Computed values

At the mTASK level, a (100)-oriented BiAgBa surface in P4/nmm (film thickness 12.4 Å) shows a conduction band minimum below the vacuum level of 2.1 eV.
At the HSE06 level, a (10-11)-oriented Al$_{2}$SrGe$_{2}$O$_{8}$ surface in P-3 (film thickness 11.9 Å) shows a conduction band minimum below the vacuum level of 3.3 eV.
According to MVS, a 2D sheet of MoSSe in Pnnm (1 monolayer) has a conduction band minimum below the vacuum level of 4.2 eV.
At the HSE06 level, the (11-20) surface of Ca4N2ClI in R-3m (9.2 Å film) shows a conduction band minimum below the vacuum level of 1.9 eV.